Simulation summary

Pt6Al2B [Fm-3m, no. 225], using the Rh6Al2B cell parameters; DFT (r2SCAN); nearest-neighbor distance averaged over all atoms 2.172 Å; average distance from the Pt site to its first coordination shell 2.004 Å
ZnCdO2 [P4/mmm], +3.6% uniaxial strain along [001], other dimensions held; DFT (r2SCAN); nearest-neighbor distance averaged over all atoms 2.264 Å; d_min(Zn–first shell) 2.264 Å; maximum first-shell Zn–neighbour separation r_max 2.339 Å
ScBiSb2Se2Te4 [Pm], +1.5% biaxial strain in the (010) plane, other dimensions held; r²SCAN+D3(BJ); nearest-neighbor distance averaged over all atoms 2.855 Å; d_min(Bi–first shell) 2.976 Å; maximum first-shell Bi–neighbour separation r_max 3.274 Å
AgZr2Al [P4/mmm, no. 123], using the MgZr2Al cell parameters; DFT (r2SCAN); nearest-neighbor distance averaged over all atoms 3.015 Å; average nearest-neighbor distance at the 12-coordinate Ag site 3.143 Å
MgZrIrTl [F-43m], on the lattice of MgZrIrAl; DFT (r2SCAN); nearest-neighbor distance averaged over all atoms 2.780 Å; average nearest-neighbor distance at the 8-coordinate Tl site 2.780 Å
HfSiC2 [Cm, no. 8], using the TiSiC2 cell parameters; DFT (r2SCAN); nearest-neighbor distance averaged over all atoms 1.899 Å; average nearest-neighbor distance at the 4-coordinate Hf site 2.173 Å
wurtzite BN, -4.5% [11-20] uniaxial strain, lateral dimensions fixed; DFT (r2SCAN); nearest-neighbor distance averaged over all atoms 1.521 Å; d_min(N–first shell) 1.521 Å; maximum first-shell N–neighbour separation r_max 1.575 Å
Al3BP3Sb [Pmm2], on the lattice of Al3BP3As; DFT (r2SCAN); nearest-neighbor distance averaged over all atoms 2.266 Å; average nearest-neighbor distance at the 4-coordinate Sb site 2.456 Å
Cr2MoRu [R-3m, no. 166], using the Cr2MoFe cell parameters; DFT (PBEsol); nearest-neighbor distance averaged over all atoms 2.494 Å; average nearest-neighbor distance at the 8-coordinate Ru site 2.509 Å
ordered ZrPtSn0.5Si0.5 [R3m, no. 160], using the Zr2Pt2GeSi cell parameters; DFT (r2SCAN); nearest-neighbor distance averaged over all atoms 2.597 Å; average nearest-neighbor distance at the 4-coordinate Sn site 2.697 Å
Hf4CoSi [I422, no. 97], using the Ta4CoSi cell parameters; DFT (r2SCAN); nearest-neighbor distance averaged over all atoms 2.580 Å; average nearest-neighbor distance at the 15-coordinate Hf site 2.996 Å
ordered TiSSe0.5Te0.5 [P3m1, no. 156], using the Hf2S2SeTe cell parameters; r²SCAN+D3(BJ); nearest-neighbor distance averaged over all atoms 2.568 Å; average nearest-neighbor distance at the 6-coordinate Ti site 2.591 Å
Si5C3Ge2 [I-4m2, no. 119], +1.6% biaxial (001) strain at constant perpendicular cell length; DFT (PBEsol); nearest-neighbor distance averaged over all atoms 2.068 Å; d_min(C–first shell) 1.964 Å; maximum first-shell C–neighbour separation r_max 1.976 Å
Zr2PdN [R-3m, no. 166], using the Ti2PdN cell parameters; DFT (r2SCAN); nearest-neighbor distance averaged over all atoms 2.271 Å; average nearest-neighbor distance at the 3-coordinate Zr site 2.132 Å
TaRu2In [Fm-3m, no. 225], using the TaRu2Al cell parameters; DFT (r2SCAN); nearest-neighbor distance averaged over all atoms 2.664 Å; average nearest-neighbor distance at the 8-coordinate In site 2.664 Å
PtIn4 [Pm-3m], on the lattice of CoIn4; DFT (r2SCAN); nearest-neighbor distance averaged over all atoms 2.682 Å; average nearest-neighbor distance at the 6-coordinate Pt site 2.477 Å
Be3HgTe4 [P-43m, no. 215], +3% biaxial (110) strain at constant perpendicular cell length; DFT (r2SCAN); nearest-neighbor distance averaged over all atoms 2.561 Å; d_min(Hg–first shell) 2.797 Å; maximum first-shell Hg–neighbour separation r_max 2.797 Å
SrAg2SiS4 [I222], on the lattice of BaAg2SiS4; DFT (r2SCAN); nearest-neighbor distance averaged over all atoms 2.372 Å; average nearest-neighbor distance at the 8-coordinate Sr site 3.290 Å
Ti4GaSn [P-6m2], -4.5% biaxial strain in the (11-20) plane, other dimensions held; DFT (r2SCAN); nearest-neighbor distance averaged over all atoms 2.589 Å; d_min(Ga–first shell) 2.577 Å; maximum first-shell Ga–neighbour separation r_max 2.951 Å
BaGeF6 [Fm-3m, no. 225], using the BaSnF6 cell parameters; DFT (r2SCAN); nearest-neighbor distance averaged over all atoms 1.935 Å; average nearest-neighbor distance at the 6-coordinate Ge site 1.821 Å
Hf3S2Se3Te [P3m1, no. 156], -2.4% biaxial (0001) strain at constant perpendicular cell length; r²SCAN+D3(BJ); nearest-neighbor distance averaged over all atoms 2.616 Å; d_min(S–first shell) 2.531 Å; maximum first-shell S–neighbour separation r_max 2.535 Å
Mg2SbN [R-3m, no. 166], using the Mg2BiN cell parameters; DFT (r2SCAN); nearest-neighbor distance averaged over all atoms 2.448 Å; average nearest-neighbor distance at the 12-coordinate Sb site 3.307 Å
Tl2HSBr [P21/m], +2% uniaxial strain along [100], other dimensions held; DFT (r2SCAN); nearest-neighbor distance averaged over all atoms 2.404 Å; d_min(Tl–first shell) 3.096 Å; maximum first-shell Tl–neighbour separation r_max 3.737 Å
Ba2CuO3 [Immm, no. 71], +1.5% biaxial (001) strain at constant perpendicular cell length; DFT (r2SCAN); nearest-neighbor distance averaged over all atoms 2.205 Å; d_min(O–first shell) 1.912 Å; maximum first-shell O–neighbour separation r_max 2.089 Å